First-principles data

an isolated pair of neutral Si and Ga atoms, lowest electronic state found, relative to the separate atoms by scalar-relativistic r2SCAN (remark: not checked against measurements) -> interaction energy (1.8 Å apart) 0.193 eV, interaction energy (2 Å apart) -1.686 eV, interaction energy (2.2 Å apart) -2.467 eV
isolated system of one neutral sulfur atom and one neutral tellurium atom, most stable electronic state found, E = 0 for the dissociated atoms by scalar-relativistic Hartree-Fock (remark: not checked against measurements) -> interaction energy (0.25 Å apart) 8749.3 eV, interaction energy (0.3 Å apart) 5849.9 eV, interaction energy (0.35 Å apart) 3999.8 eV, interaction energy (0.45 Å apart) 2041.9 eV, interaction energy (0.5 Å apart) 1528.6 eV, interaction energy (0.6 Å apart) 913.0 eV
isolated system of one neutral lithium atom and one neutral silicon atom, most stable electronic state found, E = 0 for the dissociated atoms by scalar-relativistic CCSD(T) (remark: not checked against measurements) -> interaction energy (0.25 Å apart) 697.1 eV, interaction energy (0.3 Å apart) 500.6 eV, interaction energy (0.35 Å apart) 371.5 eV, interaction energy (0.4 Å apart) 277.1 eV, interaction energy (0.45 Å apart) 207.5 eV, interaction energy (0.5 Å apart) 156.2 eV
isolated system of one neutral calcium atom and one neutral chromium atom, most stable electronic state found, E = 0 for the dissociated atoms by scalar-relativistic PBE0 (remark: not checked against measurements) -> interaction energy (1.8 Å apart) 3.380 eV, interaction energy (2 Å apart) 2.113 eV, interaction energy (2.2 Å apart) 1.134 eV, interaction energy (2.4 Å apart) 0.356 eV, interaction energy (2.6 Å apart) -0.114 eV
isolated system of one neutral nickel atom and one neutral tellurium atom, most stable electronic state found, E = 0 for the dissociated atoms by scalar-relativistic MP2 (remark: not checked against measurements; less sure, as one determinant describes the pair poorly) -> interaction energy (1.8 Å apart) 0.811 eV, interaction energy (2 Å apart) -1.818 eV, interaction energy (2.2 Å apart) -2.599 eV
isolated system of one neutral potassium atom and one neutral hafnium atom, most stable electronic state found, E = 0 for the dissociated atoms by scalar-relativistic MP2 (remark: not checked against measurements) -> interaction energy (0.45 Å apart) 2536.8 eV, interaction energy (0.5 Å apart) 1809.5 eV, interaction energy (0.6 Å apart) 989.5 eV, interaction energy (0.7 Å apart) 582.8 eV, interaction energy (0.8 Å apart) 353.8 eV, interaction energy (0.9 Å apart) 219.3 eV
an isolated pair of neutral Sc and Ag atoms, lowest electronic state found, relative to the separate atoms by scalar-relativistic Hartree-Fock (remark: not checked against measurements) -> interaction energy (0.6 Å apart) 983.6 eV, interaction energy (0.7 Å apart) 558.8 eV, interaction energy (0.8 Å apart) 327.7 eV, interaction energy (0.9 Å apart) 201.3 eV, interaction energy (1 Å apart) 128.6 eV, interaction energy (1.1 Å apart) 84.35 eV
isolated system of one neutral nickel atom and one neutral gold atom, most stable electronic state found, E = 0 for the dissociated atoms by scalar-relativistic PBE0 (remark: not checked against measurements) -> interaction energy (0.35 Å apart) 7795.0 eV, interaction energy (0.4 Å apart) 5292.7 eV, interaction energy (0.45 Å apart) 3723.0 eV, interaction energy (0.5 Å apart) 2682.2 eV, interaction energy (0.6 Å apart) 1420.8 eV, interaction energy (0.7 Å apart) 775.3 eV
an isolated pair of neutral Rh and Os atoms, lowest electronic state found, relative to the separate atoms by scalar-relativistic CCSD(T) (remark: not checked against measurements; less sure, as one determinant describes the pair poorly) -> interaction energy (1 Å apart) 240.5 eV
isolated system of one neutral arsenic atom and one neutral tellurium atom, most stable electronic state found, E = 0 for the dissociated atoms by scalar-relativistic Hartree-Fock (remark: not checked against measurements; the basis may hold a barely bound electron too tightly) -> interaction energy (0.4 Å apart) 4891.8 eV
isolated system of one neutral gallium atom and one neutral cesium atom, most stable electronic state found, E = 0 for the dissociated atoms by scalar-relativistic LDA (remark: not checked against measurements) -> interaction energy (2.2 Å apart) 1.617 eV, interaction energy (2.4 Å apart) 0.325 eV, interaction energy (2.6 Å apart) -0.319 eV, interaction energy (2.8 Å apart) -0.599 eV
an isolated pair of neutral V and Ba atoms, lowest electronic state found, relative to the separate atoms by scalar-relativistic ωB97M-V (remark: not checked against measurements) -> interaction energy (2.2 Å apart) 0.688 eV, interaction energy (2.4 Å apart) 0.033 eV
isolated system of one neutral strontium atom and one neutral tin atom, most stable electronic state found, E = 0 for the dissociated atoms by scalar-relativistic Hartree-Fock (remark: not checked against measurements) -> interaction energy (0.3 Å apart) 11172.6 eV, interaction energy (0.35 Å apart) 7667.1 eV, interaction energy (0.4 Å apart) 5335.8 eV, interaction energy (0.45 Å apart) 3781.0 eV, interaction energy (0.5 Å apart) 2771.9 eV, interaction energy (0.6 Å apart) 1603.7 eV
isolated system of one neutral indium atom and one neutral osmium atom, most stable electronic state found, E = 0 for the dissociated atoms by scalar-relativistic MP2 (remark: not checked against measurements) -> interaction energy (0.9 Å apart) 454.4 eV, interaction energy (1 Å apart) 286.0 eV
an isolated pair of neutral Tc and Sn atoms, lowest electronic state found, relative to the separate atoms by scalar-relativistic LDA (remark: not checked against measurements) -> interaction energy (2.4 Å apart) -4.077 eV
isolated system of one neutral vanadium atom and one neutral rhenium atom, most stable electronic state found, E = 0 for the dissociated atoms by scalar-relativistic r2SCAN (remark: not checked against measurements; r2SCAN's free V atom has a configuration that isn't the lowest in CCSD(T); lacks spin-orbit coupling, which matters here) -> interaction energy (1 Å apart) 122.5 eV, interaction energy (1.1 Å apart) 70.17 eV, interaction energy (1.2 Å apart) 38.73 eV, interaction energy (1.3 Å apart) 19.80 eV, interaction energy (1.4 Å apart) 8.645 eV, interaction energy (1.5 Å apart) 2.346 eV